Within r2SCAN+rVV10, LiCd2InTe4 (space group I-42m, #121) is found to have a volume per atom of 34 A^3/atom.
Measurements on Ag3Sn (Pmmn) find a formation enthalpy of -16.8 kJ/mol (298 K). epsilon-Ag3Sn (space group Pmmn, #59) was studied in r2SCAN, where its ΔE_f equals 0.0 eV/atom.